DFT results

transition-state theory on optB88-vdW//r2SCAN+rVV10 run on clean W(110) surface, reaction HfCp(NMe2)3 → C11H22HfN3* + H* (by C-H scission; HfCp(NMe2)3 = (cyclopentadienyl)tris(dimethylamido)hafnium) at a full inhibitor layer of C6H6 (bound by C6H6 → C6H5* + ½ H2; 2.7 per nm²), less one molecule per cell,, A = 1.48 nm², P = 10 Pa (remark: not checked against measurements; with estimated vibrations) finished: Arrhenius activation energy for reaction from the adsorbed state (250 °C) = 1.08 eV, log10 of the first-order rate constant for reaction of the adsorbed species, in s⁻¹, at 250 °C = 2.7, log kb (base 10, backward reaction, s⁻¹) at 250 °C = 2.4, log10 of the reaction probability per surface collision at 250 °C = -4.1
transition-state theory on HSE06-D3(BJ)//r2SCAN+rVV10 run on amorphous SiO₂ surface bearing 4.1 OH groups per nm², reaction O-H* + MoO2Cl2 → O-MoO2Cl* + HCl at a full inhibitor layer of pyridine (bound by pyridine → pyridine*; 2.1 per nm²), A = 1.45 nm², P = 10 Pa (remark: not checked against measurements; one patch of a glass that a learned potential made; the slab has a lower form; with estimated vibrations) finished: Arrhenius activation energy for reaction from the adsorbed state (400 °C) = 0.95 eV, log10 of the first-order rate constant for reaction of the adsorbed species, in s⁻¹, at 400 °C = 6.1, log kb (base 10, backward reaction, s⁻¹) at 400 °C = 12.5, log10 of the reaction probability per surface collision at 400 °C = -3.5
transition-state theory on rev-vdW-DF2//r2SCAN+rVV10 run on β-Si3N4(0001) with 6.0 OH and 6.0 NH per nm², reaction O-H* + MoCl5 → O-MoCl4* + HCl at a full inhibitor layer of (dimethylamino)trimethylsilane (bound by SiMe3(NMe2) + H* → SiC3H9* + C2H7N; 2.0 per nm²), 1.50 nm² cell, gas at 10 Pa (remark: not checked against measurements; from a constrained structure, not a true saddle; the slab has a lower form; with estimated vibrations) finished: Arrhenius activation energy for reaction from the adsorbed state (400 °C) = 1.89 eV, log10 of the first-order rate constant for reaction of the adsorbed species, in s⁻¹, at 400 °C = -2.0, log10 of the reaction probability per surface collision at 400 °C = -16.9
transition-state theory on rev-vdW-DF2//r2SCAN+rVV10 run on amorphous HfO₂ surface bearing 6.7 OH groups per nm², reaction Hf(NEtMe)4 → HfC12H32N4(H)* (in which the surface's O-H bond parts, with what it took from the surface in brackets; Hf(NEtMe)4 = tetrakis(ethylmethylamido)hafnium) at a full inhibitor layer of aniline (bound by aniline + OH* → C6H6N* + H2O; 4.2 per nm²), less one molecule per cell,, A = 1.19 nm², P = 10 Pa (remark: not checked against measurements; crowded by its periodic images; one patch of a glass that a learned potential made; with estimated vibrations) finished: Arrhenius activation energy for reaction from the adsorbed state (250 °C) = 0.22 eV, log10 of the first-order rate constant for reaction of the adsorbed species, in s⁻¹, at 250 °C = 8.9, log10 of the forward turnover frequency in s⁻¹ at 250 °C, neglecting the reverse reaction = -0.9
transition-state theory on rev-vdW-DF2//r2SCAN+rVV10 run on amorphous Al₂O₃ surface bearing 7.2 OH groups per nm², reaction [C4H9O3P]H* + MoCl5 → [C4H9O3P]MoCl4* + HCl at a full inhibitor layer of butylphosphonic acid (bound by BuPO3H2 + OH* → PC4H10O3* + H2O; 5.4 per nm²), less one molecule per cell,, A = 1.11 nm², P = 10 Pa (remark: not checked against measurements; from a constrained structure, not a true saddle; one patch of a glass that a learned potential made; the reference layer relaxed to a lower form; the slab has a lower form; the true top may be higher; with estimated vibrations) finished: Arrhenius activation energy for reaction from the adsorbed state (400 °C) = 0.62 eV, log10 of the first-order rate constant for reaction of the adsorbed species, in s⁻¹, at 400 °C = 8.5, log10 of the reaction probability per surface collision at 400 °C = -2.6
transition-state theory on optB88-vdW//r2SCAN+rVV10 run on clean Ru(0001) surface, reaction Ru(EtCp)2 → C14H17Ru* + H* (by C-H scission; Ru(EtCp)2 = bis(ethylcyclopentadienyl)ruthenium) at a full inhibitor layer of 1,2-ethanedithiol (bound by ethanedithiol → C2H5S2* + ½ H2; 3.2 per nm²), A = 1.57 nm², P = 10 Pa (remark: not checked against measurements; the inhibitors move aside, over an unknown barrier; with estimated vibrations) finished: Arrhenius activation energy for reaction from the adsorbed state (250 °C) = 0.90 eV, log10 of the first-order rate constant for reaction of the adsorbed species, in s⁻¹, at 250 °C = 4.2, log10 of the reaction probability per surface collision at 250 °C = -6.5
transition-state theory on r2SCAN+rVV10 run on bare Cu(111), reaction [C6H6N]* + Ru(EtCp)2 → EtCp* + [C6H6N]Ru(EtCp) (Ru(EtCp)2 = bis(ethylcyclopentadienyl)ruthenium) at a full inhibitor layer of aniline (bound by aniline → C6H6N* + ½ H2; 5.4 per nm²), 1.48 nm² cell, gas at 10 Pa (remark: not checked against measurements; a surface atom is drawn up, over an unknown barrier; from a constrained structure, not a true saddle; with estimated vibrations) finished: Arrhenius activation energy for reaction from the adsorbed state (250 °C) = 3.20 eV, log10 of the forward prefactor in s⁻¹ at 250 °C, with the adsorbed state as the initial state = 13.9, log10 of the first-order rate constant for reaction of the adsorbed species, in s⁻¹, at 250 °C = -16.9, log10 of the reaction probability per surface collision at 250 °C = -31.7
transition-state theory on optB88-vdW//r2SCAN+rVV10 run on clean (100) surface of TiN, reaction Mo(MeCp)(CO)2(NO) → O* + C8H7MoNO2* (Mo(MeCp)(CO)2(NO) = dicarbonyl(methylcyclopentadienyl)(nitrosyl)molybdenum) at a full inhibitor layer of acetylacetone (enol) (bound by Hacac → C5H7O2* + ½ H2; 3.4 per nm²), less one molecule per cell,, A = 1.78 nm², P = 10 Pa (remark: not checked against measurements; from a constrained structure, not a true saddle; the rate leaves out the wait in a deeper state, so may be far too fast; the top may be a constrained point on the way into the layer; with estimated vibrations) finished: Arrhenius activation energy for reaction from the adsorbed state (250 °C) = 0.67 eV, log10 of the first-order rate constant for reaction of the adsorbed species, in s⁻¹, at 250 °C = 4.7, log kb (base 10, backward reaction, s⁻¹) at 250 °C = -13.0, log10 of the reaction probability per surface collision at 250 °C = -7.5